Calculated properties

## Br-modified Al(110) (4.4 Br nm⁻² added to the bare surface), recoil ejection of AlBr from the surface, kick along the outward normal to the group AlBr as a whole, which has 7 Al-Al bonds to the surface and whose Al lies 2.31 Å below the highest atom, 0.90 nm² cell at 0 K
r2SCAN molecular dynamics results
remark: not checked against measurements
estimated outward kinetic energy of the ejected AlBr after a recoil of 3.15 eV: 0.06 eV
estimated outward kinetic energy of the ejected AlBr after a recoil of 3.323 eV: 0.24 eV
estimated outward kinetic energy of the ejected AlBr after a recoil of 3.834 eV: 0.77 eV